Rh2O3 (space group Pbcn), (100) surface, 3.6 Å film
functional: rev-vdW-DF2
remark: doubtful: the gap is so narrow that the bands may be crossed or inverted
calculated band-gap energy: 0.11 eV
experimental value: bulk Rh2O3 (I, R-3c): band gap 1.4 eV

Au3 Pt1 (space group #25), neutral Au vacancy (VAu) (site 1 of 3), Pt-rich environment, 32 atoms per supercell
functional: r2SCAN+rVV10
E_f: 0.60 eV

Ag2 La1 Pd5(100) (space group #139), 4.2 Å thick
functional: MACE-MPA-0 (machine-learned potential)
γ_surf: 1.04 J m⁻²

Co1 Mg2 Rh1 Si1 (space group #26)
functional: MACE-MPA-0 (machine-learned potential)
ΔH_f: -0.43 eV atom⁻¹

Ca3 In1 N3 (space group #63)
functional: SevenNet-l3i5 (machine-learned potential)
bulk modulus: 63 GPa

VNi2Ge (space group P21/m), (010) surface, 3.8 Å film
functional: HSE06
electron work function: 4.60 eV

Hf2Zr2CN (space group Cmmm)
functional: PBEsol
Θ_D (elastic): 424.2 K

Al4 Gd1 Ge2 Ni1 (space group #166), Sn at the Ge position (SnGe), 1 in every 8 substituted
functional: BEEF-vdW
density of states N(E) averaged over approximately E_F ± 0.4 eV: 0.320 states/eV per atom
spin polarization around the Fermi energy: -20.17 %
total spin moment m_s of the cell: 27.65 μ_B
maximum local spin moment: 6.744 μ_B

In2Ga2Al3N7 (space group R3m), neutral Al vacancy (site 1 of 3), 42-atom cell
functional: GW (G0W0 from r2SCAN)
remark: doubtful
calculated largest spacing between adjacent energy levels near the Fermi level: 0.533 eV
calculated highest occupied to lowest unoccupied eigenvalue gap: 0.533 eV

Ag1 Co1 Cu3 (space group #107), neutral Cu vacancy (VCu) (next to 4 Ag, 4 Co and 4 Cu), cell size N_atoms = 25
functional: PBEsol+DMFT
largest long-lived d-shell local moment in the paramagnetic state: 1.386 μ_B
largest instantaneous d-electron local moment: 1.756 μ_B

Ag8Au2Sn2Bi3Sb (space group Fmm2)
functional: PET-MAD-S 1.6 (machine-learned potential)
ΔH_f: 0.12 eV atom⁻¹

Sc2InN3 (space group Cmcm)
functional: PET-OMAD-S+D3(BJ) (machine-learned potential)
ΔH_f: -1.42 eV atom⁻¹